Within RPBE, tungsten substituted for nickel at the (101) twin boundary in MnP-structured NiSi (0.99 solute atoms/nm²) (remark: not checked against measurements; a lower structure may exist) is found to have a segregation energy from the same sort of site in bulk NiSi (negative if bound) at the most stable site of -0.15 eV.